DFT results

* Y<sub>6</sub>C<sub>2</sub>S [C2/m, No. 12]: r2SCAN meta-GGA bulk elastic modulus 64 GPa
* HfMoCu [P4/nmm, No. 129]: r2SCAN meta-GGA bulk elastic modulus 176 GPa
* CaRh<sub>3</sub>Cu<sub>2</sub> [P6/mmm, No. 191]: r2SCAN meta-GGA bulk elastic modulus 145 GPa
* RhSbSe [Pca2<sub>1</sub>, No. 29]: r2SCAN meta-GGA bulk elastic modulus 123 GPa
* CaInF5 [C2/c]: r2SCAN meta-GGA bulk elastic modulus 72 GPa
* C<sub>20</sub>H<sub>10</sub>La<sub>2</sub>O<sub>18</sub> [P-1, No. 2]: r2SCAN+rVV10 bulk elastic modulus 46 GPa
* ZrTi2Ni [Cmcm]: r2SCAN meta-GGA bulk elastic modulus 126 GPa
* CoIr<sub>4</sub>Ga<sub>3</sub> [I4/mmm, No. 139]: r2SCAN meta-GGA bulk elastic modulus 250 GPa